Calculations on dissolved Co in NbN in P-6m2 (rich limits set by the pure elements or spontaneous vacancies, ignoring other compounds) with PBEsol on r2SCAN geometries (remark: the same calculation in r2SCAN missed its lab check) yield an equilibrium activation energy of diffusion by Nb vacancies, from its most stable site (Nb-rich) of 5.82 eV and an equilibrium activation energy of diffusion by Nb vacancies, from its most stable site (N-rich) of 3.16 eV.
Calculations on solute W atoms in diniobium nitride in P3̄1m (Δμi ≤ 0 and vacancy E_f ≥ 0 as the only bounds on the rich limits, no limits from other compounds) with r²SCAN (remark: this method missed its lab check) yield an equilibrium activation energy of diffusion by Nb vacancies, from its most stable site (Nb-rich) of 6.34 eV and an equilibrium activation energy of diffusion by Nb vacancies, from its most stable site (N-rich) of 4.76 eV.